Simulation summary

YNiSi (Pnma), compare: structure
functional: RPBE against the same structure relaxed again
energy in RPBE above the lower structure in its try's report: 2 meV per atom

cubic ZrN, compare: structure
functional: RPBE against the same structure relaxed again
energy in RPBE above the lower structure in its try's report: 5 meV per atom